Calculated properties

When Zr8Ga4BC3 (R-3m, rhombohedral) is calculated with r²SCAN+SOC (remark: doubtful: it includes the strain energy of another functional's geometry), the formation energy from the elements is -0.78 eV per atom.
We ran PET-MAD-S 1.6 (machine-learned potential) on MgIn2Ga2 (P4/mbm, tetragonal) and found that its formation energy from the elements is 0.01 eV per atom.
We ran r²SCAN+D3(BJ) on Y2OBr2 (C2/m, monoclinic) and found that its formation energy from the elements is -2.65 eV per atom.
We ran r²SCAN+rVV10 on ScMnPt2 (I4/mmm, tetragonal) (remark: doubtful: it includes the strain energy of another functional's geometry) and found that its formation energy from the elements is -1.03 eV per atom.
We ran mBEEF on VGeO4 (I41md, tetragonal) (remark: doubtful: it includes the strain energy of another functional's geometry) and found that its formation energy from the elements is -2.23 eV per atom.
We ran r²SCAN+rVV10 on CrRh (P4/mmm, tetragonal) (remark: doubtful: it includes the strain energy of another functional's geometry) and found that its formation energy from the elements is 0.12 eV per atom.
We ran vdW-DF-cx on Ca4AgAu2Bi (R-3m, rhombohedral) and found that its formation energy from the elements is -0.71 eV per atom.
We ran DFT-LDA on MgZn6O7 (R3m, rhombohedral) (remark: doubtful: it includes the strain energy of another functional's geometry) and found that its formation energy from the elements is -1.85 eV per atom.